First-principles data

When the reaction O-H* + HfCl4 → O-HfCl3* + HCl at a full inhibitor layer of butyltrihydroxysilane (bound by Si(nBu)(OH)3 + H* → SiC4H11O2* + H2O; 2.8 per nm²) on a-SiO2 with an OH site density of 4.1 sites/nm² (1.45 nm² surface unit cell, gas-phase pressure of 10 Pa) is calculated with transition-state theory on HSE06-D3(BJ)//r²SCAN+rVV10 (remark: not checked against measurements; one patch of a glass that a learned potential made; the slab has a lower form; with estimated vibrations), the log10 of the net turnover frequency in s⁻¹ at 150 °C, neglecting competing reactions is -1.6, the log10 of the net turnover frequency in s⁻¹ at 250 °C, neglecting competing reactions is 1.1 and the log10 of the net turnover frequency in s⁻¹ at 350 °C, neglecting competing reactions is 2.5. When an interstitial hydrogen atom complexed with a zinc antisite on the gallium site (H(i)–Zn(Ga)) in indium gallium zinc oxide InGaZnO4 in P2/m, monoclinic (cation-ordered structure, total magnetic moment 1 μB for q = +1 and 0 μB for q = 0) is calculated with HISS (remark: this method missed its lab check), the (0/+1) level relative to the valence band maximum is 0.64 eV and the (0/+1) level's depth below the conduction band minimum is 3.40 eV. We ran DFT-HSE06 on a substitutional sodium impurity at the hafnium site (NaHf) in m-HfO2 (M_tot = 0 μ_B at q = -1, M_tot = 1 μ_B at q = -2) (remark: one charge is never the lowest (negative U); one vibration describes it poorly; from an extrapolated curve; such values missed their lab check) and found that its Huang–Rhys factor S for relaxation in charge state -1 from the geometry of charge state -2 is 49. We ran DFT-r2SCAN on the prismatic stacking fault on (11-20) in Si in P63/mmc (with a shift of 1/2[1-101], repeated every 31 Å) (remark: not checked against measurements) and found that its computed bandgap narrowing is 0.058 eV, its ΔE_VBM (E_VBM minus that of the perfect crystal) is 0.044 eV and its CBM shift relative to the perfect crystal is -0.014 eV. When an O atom (bonded to 3 Ga; 2.79 Å from the defect) at an O vacancy holding one H (charge -1; as H on metal; the missing O was bonded to 3 Ga; nearest metals Ga at 1.9 Å, Ga at 2.0 Å, Ga at 2.6 Å, Ga at 3.2 Å and Ga at 3.4 Å) in amorphous indium gallium oxide with an atomic In:Ga ratio of 1:5 is calculated with LAK on r²SCAN geometries (remark: such values missed their lab check; a learned potential made the glass; metals trap two of the electrons, and in HSE06 such forms are almost never as stable as charge +1), the oxygen-17 quadrupolar coupling C_Q is 4.93 MHz. When tricarbonyl(1,3-cyclohexadiene)ruthenium adsorbed on a full inhibitor layer of pyridine (bound by pyridine → pyridine*; 2.5 per nm²) on bare Ru(0001) (1.57 nm² cell, gas at 10 Pa) is calculated with transition-state theory on r²SCAN+rVV10 (remark: not checked against measurements; it binds more strongly between the inhibitors; with estimated vibrations), the log10(θ) at adsorption-desorption equilibrium for the intact molecule, 250 °C, reactions ignored is -8.0. We ran B2GP-PLYP-D3(BJ)//ωB97X-D3(BJ) on gaseous Si(NMe2)2(OEt) (name: bis(dimethylamido)(ethoxo)silicon) (remark: not checked against measurements) and found that its vertical IP is 6.64 eV, its adiabatic IP is 5.13 eV, its electron affinity at the fixed neutral geometry is 0.22 eV, its adiabatic electron affinity EA_ad is 1.05 eV and its vertical electron detachment energy of the anion is 1.74 eV. We ran PBEsol ΔSCF on r²SCAN+rVV10 geometries on a surface Al atom (bonded to 6 Ru and 4 Al, and to B of the adsorbate; level with the adsorbate-free surface's top heavy atom) beside intact adsorbed BH3 on bare RuAl(110) (coverage 1.00 per nm²) (remark: its lab check passed, but had no case like this; partly dissociated, with a bond stretched by over 18%; its calibration, in a metal, may not carry over) and found that its BE(Al 2p3/2) relative to the Fermi edge with single-line experimental calibration is 71.98 eV. When a perovskite (BaTiO3)_8 cell with Mg occupying 1 and Ta occupying 2 of the Ti positions (energetically preferred among the configurations studied, no residual stress, space group No. 8 (Cm), a ≤ b ≤ c (pseudocubic), monodomain at 0 K with strain held fixed) is calculated with r²SCAN+rVV10 with PBEsol's Born charges and ε∞ (remark: this method missed its lab check; the cell is polar, so this may be a frozen ferroelectric's response), the lowest principal static dielectric constant is 48.7, the second-largest principal static dielectric constant is 67.7 and the highest principal value of the static permittivity tensor is 69.2. We ran r²SCAN+rVV10 on rescaled rev-vdW-DF2 geometries on O in-diffusion at Ni/Si-terminated NiSi(111) (axes b < a < c, the most weakly bound atom of an adsorbed layer of 5.2 O atoms/nm² (4 per cell), with the others left on the surface, from its most stable site up to 2.15 Å deep to that 2.15 to 4.3 Å deep) (remark: not checked against measurements; the layer reconstructs the surface, and other reconstructions may be lower; a lower route may have been missed) and found that its overall energy barrier without zero-point correction is 2.05 eV. We ran r²SCAN+rVV10 on one N2 molecule in Si2N2O in the amorphous state (at one cell's bottleneck, in a ring of 5 Si, 4 N and 1 O atoms, centred 1.87 Å from the nearest atom of the undisturbed glass, closest contact N to O 2.18 Å, at the transition state) (remark: a learned potential made the glass; for the intact gas, which may also react with the glass) and found that its QTAIM charge of the molecule is -0.21 e, its intramolecular bond length is 1.127 Å, its maximum atomic displacement of the glass is 0.51 Å and its E_strain (glass) is 1.50 eV. We ran DLPNO-CCSD(T)/CBS//B3LYP-D4 plus ωB97M-V/SMD solvation with no outer waters and a literature proton hydration energy on the aqueous equilibrium C5H12NO2S⁺ ⇌ C5H11NO2S + H⁺ (ligand, in any protonation state: L-methioninate) (remark: the same calculation in ωB97M-V/SMD missed its lab check; the method's mean absolute error on like measurements is 3.2 log units) and found that its −log₁₀ Ka (T = 25 °C) is 2.7. We ran rev-vdW-DF2 on the reaction Ti(CH3NCH2)(N(CH3)2)2(Cp)* → Ti(N(CH3)2)2(Cp)* + CH3NCH2* on Si-terminated C54-TiSi2(111) (remark: this method missed its lab check) and found that its transition-state energy relative to the adsorbed reactant is 1.54 eV. We ran ωB97M-V//ωB97X-D3(BJ) on the gas-phase ion-pair formation e⁻ + FeCpCl → FeCl⁺ + Cp⁻ + e⁻ (remark: not checked against measurements) and found that its 0 K thermochemical limit for the reaction is 9.95 eV. We ran ωB97M-V//r²SCAN+rVV10 on the reaction AlCl2* + F* + SiCl4(g) → AlCl3* + SiFCl3(g) at a top Al atom (originally bonded to 3 O and 3 F) on fluorinated α-Al2O3(0001) with 15.3 F/nm² (cell area 1.37 nm²) (remark: not checked against measurements; a state may be metastable) and found that its energy of reaction for ligand uptake is 0.81 eV. We ran r²SCAN+rVV10 on the reaction MoO2Cl2 → MoO2Cl2* (between the inhibitors) at a full inhibitor layer of acetylacetone (enol) (bound by Hacac → C5H7O2* + ½ H2; 3.4 per nm²), less one molecule per cell, on bare TiN(100) (1.78 nm² cell) (remark: not checked against measurements; the adsorbed precursor is ionized, so this holds only at about one per cell; the top may be a constrained point on the way into the layer) and found that its surface reaction barrier starting from the adsorbed state is 0.05 eV. When a C atom (in C9H24HfN3; bonded to 3 H, C and Hf) of the adsorbed product of the step Hf(NEtMe)4 → Hf(NEtMe)3* + NEtMe* on bare β-Si3N4(0001) (coverage 0.67 per nm²) is calculated with HSE06 ΔSCF on r²SCAN+rVV10 geometries (remark: not checked against measurements; the surface is metastable, as it has a lower form; the product may have lower forms), the C 1s CLS (ref.: C bonded to 3 H and 1 C in gaseous Hf(NMeEt)4) is 1.56 eV. When the reaction SiHCl3(g) → SiCl3* + H* (dissociative adsorption) at the two atoms of one dimer (bare Ge and bare Ge) on 2×1 reconstruction of the clean Ge(001) surface (surface supercell of 2.56 nm²) is calculated with RPBE//r²SCAN+rVV10 (remark: r2SCAN+rVV10 missed its lab check on barriers), the barrier height referenced to the adsorbed state is 0.40 eV, the ETS relative to separated reactants is 0.79 eV, the energy barrier of the reverse step is 1.51 eV and the energetic span δE, max(Ej − Ei) with state j after state i is 0.79 eV. When a metal-ferroelectric-metal stack of (001)-oriented P4mm BaTiO3 and Pt(001) electrodes at zero bias (TiO2-terminated film of 17 cation planes under -1% biaxial strain, fcc Pt electrodes coherently strained to the film, sharp interfaces, monodomain) is calculated with RPBE on r²SCAN+rVV10 geometries (remark: the same calculation in HSE06 missed its lab check; sensitive to the k-mesh; carriers spilled into the film in r2SCAN+rVV10, so barriers and fields reflect a pinned band edge, not the interface), the EC − EF at the interface that the polarisation points away from is 0.38 eV, the Schottky barrier for electrons ΦBn (P toward the contact) is -0.31 eV, the hole Schottky barrier height with polarization pointing away from the interface is 1.54 eV and the hole barrier Φh at the interface with positive bound polarization charge is 2.22 eV. When the bond scission of adsorbed CH3C(CH3)NH2 that gives CH3C(CH3)NH* and H* on rhodium (111) is calculated with rev-vdW-DF2 (remark: not checked against measurements), the reaction energy relative to isolated adsorbed species, without coadsorbate interactions is -0.06 eV. We ran optB88-vdW//rev-vdW-DF2 on SiBrI adsorbed on Si-terminated NbSi2(10-12) (remark: the same calculation in rev-vdW-DF2 missed its lab check; some starts fell apart, so it may be short-lived) and found that its energy of formation from HBr(g), SiH4(g), HI(g) and H2(g) is -2.37 eV. We ran r²SCAN+rVV10 on a polar o-phase (Pca21) ZrO2 (111) film with 5 layers of metal ions and vacuum on both sides (polar axis along c, 1×2 cell, OH⁻ added to the positive face and H⁺ to the negative face, 1 of each per 92 Å² cell) (remark: not checked against measurements) and found that its average bond distance in metal layer 1 counting from the positively polarised surface is 2.138 Å, its average bond distance in metal layer 2 counting from the positively polarised surface is 2.144 Å, its average bond distance in metal layer 3 counting from the positively polarised surface is 2.146 Å, its average bond distance in metal layer 4 counting from the positively polarised surface is 2.145 Å and its average bond distance in metal layer 5 counting from the positively polarised surface is 2.125 Å. When the transition state of the gas-phase protolysis Pt(MeCp)(CH3)3 + HCOOH → Pt(HCOO)(CH3)3 + MeCpH (singlet path; MeCpH: 1-methylcyclopentadiene) is calculated with ωB97X-D3(BJ), the magnitude of the imaginary vibrational frequency is 1544 cm^-1 and the Hirshfeld charge of the first reactant fragment is 0.12 e. We ran r²SCAN+rVV10 on single Li atom on suspended single-layer 1T-ZrS2 with one V_S in the top face (adsorbed from above) (remark: the spin state depends on the k-mesh) and found that its local magnetic moment on the Li atom from Hirshfeld partitioning is 0.00 μ_B and its N↑ − N↓ is 1 μ_B. When Ru(acac)(CO) adsorbed on Ru/Si-terminated CsCl-type RuSi(110) (acac: acetylacetonate) is calculated with RPBE//rev-vdW-DF2 (remark: the same calculation in rev-vdW-DF2 missed its lab check), the ΔE_form (ref. Ru(s), CH4(g), H2O(g), H2(g)) is 8.63 eV. When an interstitial hydrogen atom complexed with a substitutional nitrogen impurity at the selenium site (H(i)–N(Se)) in zinc-blende SeZn in F-43m, cubic (charge 0, C3v symmetry, local vibrational mode: the 2nd highest of 4, a bend or wag of H across its bond to N, 2-fold degenerate) is calculated with RPBE at r²SCAN's lattice, the harmonic frequency calculated in the 64-atom host supercell with one k-point is 811 cm^-1. When the reaction SiH3Cl* → SiH3* + Cl* on Si-terminated TaSi2(10-12) is calculated with harmonic transition-state theory on rev-vdW-DF2 (remark: this method missed its lab check on barriers; it probably has a faster way to split), the log10 of the forward rate constant in s⁻¹ at 200 °C is 9.9, the log10 of the forward rate constant in s⁻¹ at 300 °C is 10.3, the log10 of the forward rate constant in s⁻¹ at 400 °C is 10.7, the log10 of the backward rate constant in site⁻¹ s⁻¹ at 300 °C and unit coverages is 6.0 and the log10 of the reactive sticking coefficient at 300 °C is 0.0. We ran ωB97M-V//ωB97X-D3(BJ) on the gas-phase dissociation Bi(NMe2)2⁺ → Bi(NMe2)⁺ + NMe2 (remark: not checked against measurements) and found that its reaction energy for dissociation at 0 K is 2.11 eV. When nitrogen substituting for oxygen in amorphous indium gallium oxide with In:Ga = 1:2 (O site originally coordinated by three Ga atoms at 1.87, 1.88 and 2.04 Å) is calculated with HSE06 (relaxed in HSE06) (remark: a learned potential made the glass; not checked against measurements, and a related check on crystals missed; one site in one model), the defect correlation energy U_eff is -0.06 eV. When O-deficient, N-doped tetragonal ZrO2 (P42/nmc) with 3.12% N on anion sites and 1.56% compensating vacancies on O sites (Zr32O61N2 supercell in its lowest-energy orientation, clamped to the 0% biaxially strained (001) plane of the polar phase) is calculated with r²SCAN+rVV10 (remark: not checked against measurements), the computed Eg (counting any defect levels) is 4.0 eV. We ran PBE0-D3(BJ) on gaseous [SbBr3]2 and found that its molecular dipole is 1.38 D, its E(HOMO) is -8.06 eV, its computed ΔE_HOMO-LUMO is 5.53 eV, its zero-point vibrational energy is 13.1 kJ mol⁻¹, its S°_298 is 576 J/(mol K) and its harmonic ν̃ of the most intense IR band is 247 cm^-1. When isomerization of the cyclic adsorbate cyclo[C(CH3)(O)CHCHCHCH]* to ring-opened CH3C(O)CHCHCHCH* on Ir(211) is calculated with harmonic transition-state theory on RPBE//rev-vdW-DF2, the log10 of the forward rate constant in s⁻¹ at 200 °C is 1.4, the log10 of the forward rate constant in s⁻¹ at 300 °C is 3.5, the log10 of the forward rate constant in s⁻¹ at 400 °C is 5.0 and the log10 of the reverse rate coefficient in s⁻¹ at 300 °C is 2.5.